DFT results

Calculations on a Ga atom (bonded to 4 O; 3.34 Å from the defect) at an O vacancy holding one H (charge +1; as H on metal; the missing O was bonded to 2 Ga and 1 Zn; nearest metals Ga at 1.7 Å, Zn at 1.8 Å, Ga at 2.8 Å, Zn at 3.4 Å and Ga at 3.7 Å) in low-density a-InGaZnO<sub>4</sub> (ρ = 5.24 g/cm³) with DFT (r2SCAN) (remark: such values missed their lab check; a learned potential made the glass; the structure isn't a minimum in HSE06; includes a lasting rearrangement of the glass) yield a ⁷¹Ga C_Q of 10.8 MHz and an asymmetry parameter η of the electric field gradient tensor of 0.58.
With harmonic transition-state theory on RPBE//rev-vdW-DF2, we obtain for the reaction AlH2F* → AlH2* + F* on Al/Rh-terminated RhAl(110) (remark: the saddle has no imaginary mode on a rigid slab) a log10 k<sub>fwd</sub> (s⁻¹) at 200 °C of -4.7, a log10 k<sub>fwd</sub> (s⁻¹) at 300 °C of -1.8, a log10 k<sub>fwd</sub> (s⁻¹) at 400 °C of 0.2, a common logarithm of the rate constant of the back reaction in s⁻¹ per site, at 300 °C and unit coverages of 8.8 and a log10 of the probability of reaction per surface impingement from the gas at 300 °C of 0.0.
With DFT (PBEsol), we obtain for pseudomorphic copper on gold (110) (remark: the same calculation in r2SCAN+rVV10 missed its lab check on wetting; two layers have merged into one denser, buckled layer) a ΔE per atom for adding monolayer 3 from unstrained bulk metal of -0.08 eV.
Calculations on the adsorbed Ta(HF)NF<sub>2</sub> species on the N-terminated (10-11) facet of ε-phase TaN with r2SCAN+rVV10//rev-vdW-DF2 (remark: the same calculation in rev-vdW-DF2 missed its lab check; some starts fell apart, so it may be short-lived) yield an E<sub>f</sub> (vs. Ta(s), HF(g), NH<sub>3</sub>(g), H<sub>2</sub>(g)) of -6.16 eV.
Calculations on a C atom (bonded to H, 2 C and Ru; C-C 1.41 Å, C-Ru 2.25 Å; one of 6 alike) of intact adsorbed (benzene)(1,3-cyclohexadiene)ruthenium on Ru(0001), with a quarter layer of O in hcp hollows (2×2) (coverage 0.99 per nm²) with r2SCAN ΔSCF on r2SCAN+rVV10 geometries (remark: its lab check passed, but had no case like this) yield a binding energy of the C 1s photoemission line (zero at the Fermi level, calibrated using one measured line) of 285.02 eV.
Calculations on the gas-phase dissociative ionization e⁻ + Ti(OMe)2 → Ti(OMe)⁺ + OCH3 + 2 e⁻ with PBE0-D3(BJ)//ωB97X-D3(BJ) (remark: not checked against measurements) yield an E<sub>th</sub> (thermochemical, 0 K) of 10.87 eV.
Calculations on self-trapped holes (a peroxide at charge +2) in amorphous In-Zn oxide (In:Zn = 2:1) with DFT (r2SCAN) (remark: a learned potential made the glass; not checked against measurements, and a related check on crystals missed) yield a (+2/0) transition level standard deviation over sites at the upper edge of the valence band of 0.11 eV and a σ[ε(+2/0) − E<sub>v</sub>] across sites at the VBM of 0.10 eV.
Calculations on gaseous RuMe4 (name: tetramethylruthenium) with ωB97X-D3(BJ) yield a Ru(center)–C(ligand) distance of 1.986 Å, a C-Ru-C bond angle (min.) of 109 deg and a widest angle at ruthenium between two Ru–C bonds of 110 deg.
With hybrid DFT (HSE06), we obtain for Si-site Ge in FeSi-type ruthenium monosilicide (P2<sub>1</sub>3) (remark: this method missed its lab check) an only stable charge state of 0.00 e.
Calculations on interstitial H near the interface of amorphous HfO2 on amorphous InGa3Zn2O8 (3.3 Å into the amorphous InGa3Zn2O8 from interface 2, bonded to 1 O at charge +1, bonded to 1 O at charge -1) with HISS (remark: one site in one model; one charge is only metastable; the glass itself may hold the carrier; includes a wider rearrangement of the stack; the H stays a proton, with its electrons on the stack's own atoms; not converged with the cell's size; its depth differs with its charge; the same calculation in HSE06 missed its lab check) yield a (+1/-1) charge transition level above the VBM of amorphous InGa<sub>3</sub>Zn<sub>2</sub>O<sub>8</sub> of 4.42 eV.
With harmonic transition-state theory on r2SCAN+rVV10//rev-vdW-DF2, we obtain for the TiI<sub>2</sub>(a) → TiI(a) + I(a) step on the C49-TiSi<sub>2</sub>(021) slab terminated by Si (bulk cell with a < c < b) (remark: the same calculation in rev-vdW-DF2 missed its lab check on barriers) a log10 k<sub>fwd</sub> (s⁻¹) at 200 °C of 7.6, a log10 k<sub>fwd</sub> (s⁻¹) at 300 °C of 8.4, a log10 k<sub>fwd</sub> (s⁻¹) at 400 °C of 9.0 and a common logarithm of the rate constant of the back reaction in s⁻¹ per site, at 300 °C and unit coverages of 6.1.
With r2SCAN with spin–orbit coupling, we obtain for Ir3Si (I4/mcm) (r2SCAN structure) an average carrier speed at the Fermi level of 2.37 ×10⁵ m/s.